| Compound | Space group | Functional | Remark | Energy of mixing from SnPtS3Se and SnPtS3Te in the P3m1 structure [meV/atom] |
|---|---|---|---|---|
| Sn2Pt2S6TeSe | Cm | DFT-r2SCAN | doubtful: it includes the strain energy of another functional's geometry | -1.710 |